First-principles data

[LC-ωPBE] Ga dangling bond back-bonded to three N atoms near the interface of SiO2 on the polar faces of Al0.25Ga0.75N, 0.6 Å into the Al0.25Ga0.75N from interface 1, the metal face, (0001), of Al0.25Ga0.75N against SiO2, total charge 0, reaction: among the atoms of Ga• + H2O, a step that breaks Ga-O and O-H and forms Al-O, Ga-H, Ga-O and Ga-O (remark: one path at one site in one model; a more direct path may be much lower; an end point may not be fully relaxed; may include a change elsewhere in the stack; the end is hardly a minimum; the climb out of an intermediate well exceeds this barrier; more than one step, with one saddle converged; the products have a lower arrangement; no saddle lies above both ends; not checked against measurements): reverse barrier = 0.00 eV
[HSE06 ΔSCF on r²SCAN+rVV10 geometries] hydroxylated monoclinic HfO2 (001) facet with 7.6 μ-OH groups per nm², F atom (bonded to 2 Hf of the surface) of reacted MoF6 (split into F5MoO (with O from the slab, on Hf) and F (on Hf)), θ = 0.95 nm⁻² (remark: not checked against measurements; other products may be lower): F 1s binding energy minus that of F bonded to Mo in gaseous MoF6 = -2.65 eV
[r2SCAN meta-GGA] Ni-Al compound NiAl in Pm-3m, compressive loading in the [100] direction, uniaxial stress state (remark: past the first instability in r2SCAN): ρv² of the softest acoustic phonon as q → 0 (compressive strain ε = 10%) = 6.2 GPa
[transition-state theory on RPBE//r²SCAN+rVV10] a-Si2N2O (1.7 NH2 nm⁻², 3.4 OH nm⁻², 3.4 NH nm⁻²), etch step (*NH)(*O)SiF2 + HCl(g) → (*O)SiClF2···*NH2 (HCl adding across the Si-N back bond; once the site has reacted with 1 HF), Si center with initial d(Si–F) = 1.58, 1.60 Å, d(Si–O) = 1.62 Å and d(Si–N) = 1.68 Å, cell area 1.18 nm² (remark: r2SCAN+rVV10 missed its lab check on barriers; a higher saddle may lie on the way; a proton is already shared or passed in the adsorbed state; its edge-sharing tetrahedra may be unusually reactive; one patch of a glass that a learned potential made; one site of one small amorphous model; other bonds change too; the saddle covers only a later part of the step; the surface is metastable, as it has a lower form): log10 k (k in s⁻¹, reaction from the adsorbed state, 25 °C) = -2.2, log10 k (k in s⁻¹, reaction from the adsorbed state, 250 °C) = 4.1, log10 k (k in s⁻¹, reaction from the adsorbed state, 600 °C) = 7.5
[HSE06-D3(BJ)//r²SCAN+rVV10 with a ωB97M-V cluster correction] otherwise H-passivated Ge(001)-2×1 surface, reaction I* + H* → HI(g) (recombinative desorption) at the two atoms of one dimer (Ge-I and Ge-H), surface cell area 2.56 nm² (remark: not checked against measurements): reaction energy with products at infinite separation = 2.51 eV
[HSE06-D3(BJ)//r²SCAN+rVV10 with a ωB97M-V cluster correction] dimerized Si(100)-(2×1) with one NH2 at the same end of every dimer in the row and one H at the opposite end, etch step (*Si)2(*SiH)Si(NH2) + HBr(g) → (*Si)(*SiH)SiBr(NH2) + *SiH (HBr breaking the Si-Si back bond), 1.18 nm² supercell (remark: not checked against measurements; a proton is already shared or passed in the adsorbed state): reactant adsorption energy (negative if bound) = -1.02 eV
[DFT (PBEsol)] amorphous InGaZnO4 surface model (OH coverage = 6.9 nm⁻²), band of the Si-H stretch of SiH3 bonded to O (the highest in wavenumber of 3 such; one mode per cell) at the reacting site before the step O-SiH3* + H2O → O-SiH2(OH)* + H2 (earlier: SiH3(NiPr2) binds at O-H and loses NiPr2 as HNiPr2), 1.2 nm² supercell (remark: not checked against measurements; one small patch, and a learned potential made the glass): IR intensity per cell with the field normal to the surface = 43 km/mol
[r2SCAN meta-GGA] Re in P6_3/mmc, substitutional Fe solute on the Re site at the (0001) deformation fault (I2): Q_Bader(Fe), site nearest the fault plane = 0.26 e, nearest-neighbor distance of Fe on the site nearest the fault plane = 2.705 Å, Bader charge on Fe in the bulk-like region far from the fault = 0.25 e, distance between Fe and its closest neighboring atom, far from the fault = 2.701 Å, ΔV_rel at a site remote from the fault plane = -2.8 Å^3
[rev-vdW-DF2 with HSE06 band edges] gallium aluminum phosphide GaAl3P4 in P-43m, Si atom occupying a P lattice site (Si_P), chemically ordered alloy, elemental reservoirs (Δμ_i = 0 for all species) (remark: not checked against measurements): formation energy for E_F in the middle of the band gap = 2.17 eV, energetically most favorable charge state, Fermi level halfway between VBM and CBM = -1 e
[r²SCAN+rVV10 with HSE06 band edges] cubic GaSb, Ba atom occupying a Ga lattice site (Ba_Ga), Δμ_i = 0 for all elements, relative to the elemental phases (remark: an unsure finite-size correction; not converged with the cell's size; not checked against measurements): formation energy for E_F in the middle of the band gap = 0.80 eV, energetically most favorable charge state, Fermi level halfway between VBM and CBM = -1 e
[r²SCAN+rVV10] short-circuited Cr(001)/PbZr0.5Ti0.5O3(001)/Cr(001) capacitor with a tetragonal P4mm film, 17 cation planes thick, ending in PbO, ordered alloy, bcc Cr strained to fit the film, abrupt single-domain model, planes counted from the interface that the polarization points away from (remark: not checked against measurements): polar cation–anion off-centring along the film normal in cation layer 1 = 0.56 Å, polar cation–anion off-centring along the film normal in cation layer 2 = 0.37 Å, polar cation–anion off-centring along the film normal in cation layer 3 = 0.50 Å, polar cation–anion off-centring along the film normal in cation layer 4 = 0.37 Å, polar cation–anion off-centring along the film normal in cation layer 5 = 0.50 Å, polar cation–anion off-centring along the film normal in cation layer 6 = 0.37 Å
[HSE06 at r²SCAN's lattice] 4H-SiC in P63mc, F on C's site next to vanadium (V, which isn't a vacancy) on Si's site, 4H polytype, charge +2, C1 symmetry, atom: the defect's F, with 2 Si and 1 V as neighbours: highest local vibrational mode (LVM) frequency with only this atom allowed to move = 382 1/cm